Calculated properties

formula & space group & case & functional & remark & isotropic ⁶⁷Zn hyperfine coupling a [MHz] & axial ⁶⁷Zn hyperfine coupling b (A∥ = a + 2b) [MHz] \\
\hline
wurtzite zinc oxide & P63mc, hexagonal & chromium dopant on a zinc site (Cr_Zn), charge +1, spin 3/2, about Cs symmetry, nucleus: Zn with 4 O at 1.95 to 2.03 Å, 3.29 Å from the atom with the most spin, mean of 2 alike & DD-PBE0 on HSE06 geometries & the isotropic part lacks core polarization & 2.59 & 0.20 \\
w-aluminum nitride & - & zinc–hydrogen complex (Zn_Al–H_i), charge -1, spin 1/2, about Cs symmetry, nucleus: Zn with 4 N at 2.01 to 2.04 Å, part of the defect, 2.37 Å from the atom with the most spin & PBEsol on HSE06 geometries & this charge is never the stable one; the isotropic part lacks core polarization & 5.01 & 0.38 \\
InGaZnO4 & P2/m & W on In's site next to a vacancy of Zn, Ga and Zn ordered in rows, charge 0, spin 1/2, on the In site with 6 O at a mean 2.19 Å, about C1 symmetry, nucleus: Zn with 5 O at 1.96 to 2.18 Å, 3.19 Å from the atom with the most spin & DD-PBE0 on HSE06 geometries & sensitive to the k-mesh; rough, as it's sensitive to the k-mesh; the isotropic part lacks core polarization & 22.8 & 0.30 \\